Formula, Symmetry, System, Theory, Remark, Result
Cs2PdI2Cl4, I4/mmm, "neutral iodine on the chlorine site, 36-site supercell", DFT (r2SCAN), -, average outward relaxation of the first-neighbor shell around the defect 0.105 Å; largest displacement of a host atom 0.164 Å
La4Ge2As, I-42d, "bismuth at the arsenic position, sublattice concentration 1/4", hybrid DFT (HSE06), -, D(E) averaged from about 0.4 eV below to about 0.4 eV above E_F 0.628 states/eV per atom
Zn2SiO4-V, Imma, "cobalt at the silicon position, sublattice concentration 1/4", DFT (r2SCAN), -, net μ_spin per cell 5 μ_B; largest single-site spin moment (m_max) 3.020 μ_B
InGa3Al4Se8, P3m1, -, DD-RSH-CAM, -, calculated largest E_g near the Fermi energy 1.837 eV; calculated E_LUMO − E_HOMO 1.837 eV
Zr3AlN2, P63/mmc, "Hf substituting for Zr (6-fold site), 1 in 24", r²SCAN+SOC, doubtful: it includes the strain energy of another functional's geometry, ΔE_sub 0.03 eV
SrCaCuN, Cmcm, -, r²SCAN+D3(BJ)-ATM, -, heat of formation -0.53 eV/atom
CsRbH2Cl4(100) slab, I422, 10.7-Å-thick slab, DFT (r2SCAN), -, electron affinity 1.17 eV
MoReS3Te, Pmn21, "freestanding sheet, 2-layer stack", rVV10, doubtful, workfunction 4.57 eV
Pd9Au2Zn, P4/mmm, "Pt substituting for Pd (site 2 of 4), 1 in 36", hybrid DFT (HSE06), doubtful: it includes the strain energy of another functional's geometry, ΔE_sub 0.14 eV
Pt4In, I4/m, "(100) surface, 12.5 Å film", HISS, -, D(E) averaged from about 0.2 eV below to about 0.2 eV above E_F 0.495 states/eV per atom
ZrF4, -, "neutral vacant zirconium site in a sheet, supercell of 40 atoms, under zirconium-rich conditions", PET-OMat-S (machine-learned potential), -, formation energy 20.47 eV
UPdCu4, F-43m, "neutral Pd vacancy, 24-atom cell", DFT (r2SCAN), -, average outward relaxation of the first-neighbor shell around the defect -0.007 Å; largest displacement of a host atom 0.039 Å
In7As4Sb3, R3, "P substituting for As (site 2 of 2), 1 in 8", HISS+SOC, -, calculated largest E_g near the Fermi energy 0.554 eV; calculated E_LUMO − E_HOMO 0.554 eV
BaPdSn3, -, "slab model of the (100) surface, thickness ≈ 10 Å, Au substituted for the outermost Pd", SG4, doubtful, D(E) averaged from about 0.2 eV below to about 0.2 eV above E_F 0.349 states/eV per atom
Sn2Si5Ge7, P1, -, DD-r²SCANH, -, calculated largest E_g near the Fermi energy 0.816 eV; calculated E_LUMO − E_HOMO 0.816 eV
InGaS3, Cmc21, -, BEEF-vdW, -, absorption edge at α = 10 μm⁻¹ 2.700 eV; R at 589 nm 25.41 %; refractive index n (λ = 589 nm) 3.025; extinction coefficient at 589 nm 0.147; refractive index n (λ = 193 nm) 2.024; extinction coefficient at 193 nm 1.718
Cs2MgCdP2, P-4m2, "neutral native cesium interstitial, 24-site supercell", PBEsol+D3(BJ), -, calculated largest E_g near the Fermi energy 1.076 eV; calculated E_LUMO − E_HOMO 0.000 eV
UNI, P4/nmm, "freestanding sheet, 2-layer stack", rVV10, -, cleaving energy 0.38 J/m2
pyrite PdN2, Pa-3, "(110) surface, 6.9 Å film", DFT (LDA), doubtful: it includes the strain energy of another functional's geometry, surface energy γ 0.35 J/m2
Ba2PtPd, P21/m, -, PET-OMat-S (machine-learned potential), -, bulk modulus B 35 GPa
MgVN2, R-3m, "(11-20) surface, 7.2 Å film", hybrid DFT (HSE06), -, total magnetic moment per atom 0.14 μ_B/atom
LiNiSO4F, P-1, "neutral O vacancy (site 1 of 4), 32-atom cell", PBEsol+U, -, net μ_spin per cell 0.000 μ_B; largest single-site spin moment (m_max) 1.790 μ_B
Al4PAsSb2(11-20) slab, P3m1, 6.2-Å-thick slab, DFT (LDA), -, ionization potential (IP) 5.35 eV
Hg2Zn2STe3(010) slab, Cm, 10.8-Å-thick slab, r²SCAN+D4, -, electron affinity 4.17 eV
WTe2, P-6m2, -, vdW-DF-cx, doubtful, harmonic mean of the directional hole effective masses 1.474 m₀
Ti5TaCo4(110) slab, P4/mmm, 8.3-Å-thick slab, DFT (PBEsol), -, D(E) averaged from about 0.2 eV below to about 0.2 eV above E_F 0.943 states/eV per atom; near-E_F spin polarization 3.76 %; largest single-site spin moment (m_max) 0.185 μ_B
ZrNiGe, Pnma, "(001) surface, 14.6 Å film", DFT (PBEsol), -, D(E) averaged from about 0.2 eV below to about 0.2 eV above E_F 0.598 states/eV per atom
Zr3TiN4, I4/mmm, "neutral hydrogen interstitial defect, 32-site supercell", MS1, -, D(E) averaged from about 0.4 eV below to about 0.4 eV above E_F 0.369 states/eV per atom
Sc3Ag2Ga4(001) slab, C2/m, 7.3-Å-thick slab, DFT (PBEsol), -, workfunction 4.15 eV
Rh7Pd, Fm-3m, "Cd substituting for Pd, 1 in 4", DFT (r2SCAN), -, D(E) averaged from about 0.4 eV below to about 0.4 eV above E_F 1.447 states/eV per atom
Hf2PtSe4Te2, -, "neutral vacant tellurium site (next to 3 Hf) in a sheet, 27-site supercell", mTASK, doubtful, electron affinity 4.53 eV
NiHfAs2(001) slab, Pnma, 13.0-Å-thick slab, DFT (LDA), -, D(E) averaged from about 0.2 eV below to about 0.2 eV above E_F 0.604 states/eV per atom